DFT results

rhombohedral InCr3Tc2Se8 (R-3m, No. 166) / DFT-HSE06 / calculated energy band gap 0.51 eV
orthorhombic Rb3TaO4 (Pnma, No. 62) / DFT-HSE06 / calculated energy band gap 5.01 eV